| Crystal | System | Method | Result |
|---|---|---|---|
| isolated neutral Ag–In atom pair | most stable electronic state found | scalar-relativistic r2SCAN | highest occupied orbital eigenvalue εH at 0.35 Å -5.37 eV; highest occupied orbital eigenvalue εH at 0.4 Å -4.00 eV; highest occupied orbital eigenvalue εH at 0.45 Å -3.88 eV; highest occupied orbital eigenvalue εH at 0.5 Å -5.19 eV; highest occupied orbital eigenvalue εH at 0.6 Å -4.65 eV; highest occupied orbital eigenvalue εH at 0.7 Å -3.35 eV |
| an isolated pair of neutral Sc and Sb atoms | lowest electronic state found | scalar-relativistic r2SCAN | highest occupied orbital eigenvalue εH at 0.6 Å -3.67 eV; highest occupied orbital eigenvalue εH at 0.7 Å -3.21 eV; highest occupied orbital eigenvalue εH at 0.8 Å -3.75 eV; highest occupied orbital eigenvalue εH at 0.9 Å -4.60 eV; highest occupied orbital eigenvalue εH at 1 Å -4.53 eV; highest occupied orbital eigenvalue εH at 1.1 Å -4.29 eV |
| isolated neutral H–Ga atom pair | most stable electronic state found | scalar-relativistic r2SCAN | highest occupied orbital eigenvalue εH at 0.6 Å -4.10 eV; highest occupied orbital eigenvalue εH at 0.7 Å -4.09 eV; highest occupied orbital eigenvalue εH at 0.8 Å -4.22 eV; highest occupied orbital eigenvalue εH at 0.9 Å -4.37 eV; highest occupied orbital eigenvalue εH at 1 Å -4.52 eV; highest occupied orbital eigenvalue εH at 1.1 Å -4.67 eV |
| an isolated pair of neutral Mg and Zr atoms | lowest electronic state found | scalar-relativistic r2SCAN | highest occupied orbital eigenvalue εH at 0.2 Å -2.96 eV; highest occupied orbital eigenvalue εH at 0.25 Å -3.25 eV; highest occupied orbital eigenvalue εH at 0.3 Å -3.97 eV; highest occupied orbital eigenvalue εH at 0.35 Å -3.60 eV; highest occupied orbital eigenvalue εH at 0.4 Å -3.19 eV; highest occupied orbital eigenvalue εH at 0.45 Å -2.78 eV |
| isolated neutral Na–Se atom pair | most stable electronic state found | scalar-relativistic r2SCAN | highest occupied orbital eigenvalue εH at 1.1 Å -4.52 eV; highest occupied orbital eigenvalue εH at 1.2 Å -4.48 eV; highest occupied orbital eigenvalue εH at 1.3 Å -4.50 eV; highest occupied orbital eigenvalue εH at 1.4 Å -4.61 eV; highest occupied orbital eigenvalue εH at 1.5 Å -4.81 eV; highest occupied orbital eigenvalue εH at 1.6 Å -5.12 eV |
| isolated neutral As–Ir atom pair | most stable electronic state found | scalar-relativistic r2SCAN | highest occupied orbital eigenvalue εH at 0.35 Å -3.86 eV; highest occupied orbital eigenvalue εH at 0.4 Å -4.08 eV; highest occupied orbital eigenvalue εH at 0.45 Å -4.38 eV; highest occupied orbital eigenvalue εH at 0.5 Å -4.34 eV; highest occupied orbital eigenvalue εH at 0.6 Å -4.15 eV; highest occupied orbital eigenvalue εH at 0.7 Å -4.38 eV |
| isolated neutral He–Cu atom pair | most stable electronic state found | scalar-relativistic r2SCAN | highest occupied orbital eigenvalue εH at 1.2 Å -4.12 eV; highest occupied orbital eigenvalue εH at 1.3 Å -4.21 eV; highest occupied orbital eigenvalue εH at 1.4 Å -4.30 eV; highest occupied orbital eigenvalue εH at 1.5 Å -4.40 eV; highest occupied orbital eigenvalue εH at 1.6 Å -4.49 eV; highest occupied orbital eigenvalue εH at 1.8 Å -4.67 eV |
| isolated neutral Al–Ge atom pair | most stable electronic state found | scalar-relativistic r2SCAN | highest occupied orbital eigenvalue εH at 1.8 Å -4.85 eV; highest occupied orbital eigenvalue εH at 2 Å -4.74 eV; highest occupied orbital eigenvalue εH at 2.2 Å -4.90 eV |
| isolated neutral Ru–Cd atom pair | most stable electronic state found | scalar-relativistic r2SCAN | highest occupied orbital eigenvalue εH at 1.4 Å -4.20 eV; highest occupied orbital eigenvalue εH at 1.5 Å -4.35 eV; highest occupied orbital eigenvalue εH at 1.6 Å -4.40 eV; highest occupied orbital eigenvalue εH at 1.8 Å -3.92 eV; highest occupied orbital eigenvalue εH at 2 Å -3.50 eV; highest occupied orbital eigenvalue εH at 2.2 Å -4.10 eV |
| isolated neutral Cu–Rh atom pair | most stable electronic state found | scalar-relativistic r2SCAN | highest occupied orbital eigenvalue εH at 1.3 Å -4.52 eV; highest occupied orbital eigenvalue εH at 1.4 Å -4.57 eV; highest occupied orbital eigenvalue εH at 1.5 Å -4.62 eV; highest occupied orbital eigenvalue εH at 1.6 Å -4.64 eV; highest occupied orbital eigenvalue εH at 1.8 Å -4.53 eV; highest occupied orbital eigenvalue εH at 2 Å -4.59 eV |
| isolated neutral Y–Cd atom pair | most stable electronic state found | scalar-relativistic r2SCAN | highest occupied orbital eigenvalue εH at 0.3 Å -4.33 eV; highest occupied orbital eigenvalue εH at 0.35 Å -4.49 eV; highest occupied orbital eigenvalue εH at 0.4 Å -3.20 eV; highest occupied orbital eigenvalue εH at 0.45 Å -3.99 eV; highest occupied orbital eigenvalue εH at 0.5 Å -3.67 eV; highest occupied orbital eigenvalue εH at 0.6 Å -3.30 eV |
| an isolated pair of neutral He and Ir atoms | lowest electronic state found | scalar-relativistic r2SCAN | highest occupied orbital eigenvalue εH at 1.4 Å -5.18 eV; highest occupied orbital eigenvalue εH at 1.5 Å -5.10 eV; highest occupied orbital eigenvalue εH at 1.6 Å -5.09 eV; highest occupied orbital eigenvalue εH at 1.8 Å -4.93 eV; highest occupied orbital eigenvalue εH at 2 Å -4.84 eV; highest occupied orbital eigenvalue εH at 2.2 Å -5.21 eV |
| isolated neutral Sc–Pd atom pair | most stable electronic state found | scalar-relativistic r2SCAN | highest occupied orbital eigenvalue εH at 0.6 Å -2.87 eV; highest occupied orbital eigenvalue εH at 0.7 Å -2.74 eV; highest occupied orbital eigenvalue εH at 0.8 Å -2.76 eV; highest occupied orbital eigenvalue εH at 0.9 Å -2.89 eV; highest occupied orbital eigenvalue εH at 1 Å -3.00 eV; highest occupied orbital eigenvalue εH at 1.1 Å -3.05 eV |
| isolated neutral Co–Pd atom pair | most stable electronic state found | scalar-relativistic r2SCAN | highest occupied orbital eigenvalue εH at 0.3 Å -5.08 eV; highest occupied orbital eigenvalue εH at 0.35 Å -5.68 eV; highest occupied orbital eigenvalue εH at 0.4 Å -5.90 eV; highest occupied orbital eigenvalue εH at 0.45 Å -5.46 eV; highest occupied orbital eigenvalue εH at 0.5 Å -4.58 eV; highest occupied orbital eigenvalue εH at 0.6 Å -4.60 eV |
| an isolated pair of neutral He and Ba atoms | lowest electronic state found | scalar-relativistic r2SCAN | highest occupied orbital eigenvalue εH at 0.8 Å -2.41 eV; highest occupied orbital eigenvalue εH at 0.9 Å -2.44 eV; highest occupied orbital eigenvalue εH at 1 Å -2.43 eV; highest occupied orbital eigenvalue εH at 1.1 Å -2.39 eV; highest occupied orbital eigenvalue εH at 1.2 Å -3.29 eV; highest occupied orbital eigenvalue εH at 1.3 Å -3.24 eV |
| isolated neutral B–Re atom pair | most stable electronic state found | scalar-relativistic r2SCAN | highest occupied orbital eigenvalue εH at 0.5 Å -3.80 eV; highest occupied orbital eigenvalue εH at 0.6 Å -3.34 eV; highest occupied orbital eigenvalue εH at 0.7 Å -3.13 eV; highest occupied orbital eigenvalue εH at 0.8 Å -3.06 eV; highest occupied orbital eigenvalue εH at 0.9 Å -3.98 eV; highest occupied orbital eigenvalue εH at 1 Å -3.77 eV |